Formula & Space group & Theory & Result \\
\hline
C₁₀H₁₆N₂S₄ & P1̄ & r²SCAN+rVV10 & E_form -0.1 eV atom⁻¹ \\
NTe₃Y₃ & Pnma & r²SCAN+rVV10 & mean atomic volume 27 Å3/atom \\
Au₆CaLa₅ & Immm & DFT (r2SCAN) & worst-axis ρ0λ 16.9 ×10⁻¹⁶ Ω m² \\
Sc3ZrNi & C2/m & DFT (r2SCAN) & mean atomic volume 21 Å3/atom \\
Cd₃Na₂O₄ & C2/m & DFT (r2SCAN) & E_form -1.3 eV atom⁻¹ \\
AsBi₃S₃ & P2₁/m & r²SCAN+rVV10 & Bi 6s PDOS per atom integrated over occupied states 1.9; occupied Bi 6s band centre relative to the VBM -10.41 eV; Bi 6p PDOS per atom integrated over occupied states 2.3; As 4s PDOS per atom integrated over occupied states 1.7; occupied As 4s band centre relative to the VBM -10.23 eV; As 4p PDOS per atom integrated over occupied states 3.8 \\
CrHfSi & Pnma & DFT (r2SCAN) & ħω_p 2.83 eV; Fermi velocity vF (rms) 2.98 ×10⁵ m/s; product of resistivity and mean free path 20.5 ×10⁻¹⁶ Ω m²; lowest free-carrier plasma energy 1.25 eV; highest plasma frequency ωp in any direction 4.45 eV; product of resistivity and electron mean free path along the most favourable axis 9.12 ×10⁻¹⁶ Ω m² \\
Br₈Rb₂Sn₃ & C2/m & r²SCAN+rVV10 & mean atomic volume 38 Å3/atom \\
AlAuTe₂ & Pccm & r²SCAN+rVV10 & CB effective mass mn* within the layers 0.28 m_0; me* (DOS) 0.35 m_0; effective density of states for electrons at T = 300 K 5.1e+18 cm⁻³; gap to the next-higher conduction band 0.78 eV; effective mass of holes 0.54 m_0; in-plane hole mass 0.52 m_0 \\
Au₂Cu₅Rh & I4/mmm & DFT (r2SCAN) & unscreened Drude plasma frequency ħω_p 4.26 eV; minimum unscreened ħω_p over polarizations 4.14 eV; −ε′/ε″ (633 nm) 0.68; total solar absorptance of an opaque surface 31 %; visible transmittance T_vis at a film thickness of 10 nm 25 %; hyperbolic bandwidth 0.00 eV \\
InIrRuTi & F4̄3m & DFT (r2SCAN) & In 5s PDOS per atom integrated over occupied states 1.1; centroid of the occupied In 5s PDOS (EF = 0) -7.47 eV; In 5p PDOS per atom integrated over occupied states 2.3; centroid of the occupied In 5p PDOS (EF = 0) -4.32 eV \\
MnPRu & P6̄2m & DFT (r2SCAN) & unscreened Drude plasma frequency ħω_p 3.03 eV; minimum unscreened ħω_p over polarizations 2.17 eV; lowest plasmon excitation energy 22.36 eV; total solar absorptance of an opaque surface 49 %; visible transmittance T_vis at a film thickness of 10 nm 20 %; hyperbolic bandwidth 0.11 eV \\
C₁₂H₂₈O₄P₂Se₄ & P1̄ & r²SCAN+rVV10 & E_form -0.3 eV atom⁻¹ \\
Ba2B2O5 & P-1 & hybrid DFT (HSE06) & calculated Eg (direct) 5.83 eV; calculated band gap including spin-orbit coupling 5.63 eV \\
Li₁₅Pd₄ & I4̄3d & DFT (r2SCAN) & modulus of rigidity (G) 13.6 GPa; Young's modulus 35.6 GPa; negative ratio of transverse to axial strain 0.30; D_calc 2.95 g/cm3; bulk modulus B 30.3 GPa; AU 0.40 \\
La5Ni2Au & I4/mcm & DFT (r2SCAN) & total spin magnetic moment with spin-orbit coupling 1.24 μB per formula unit \\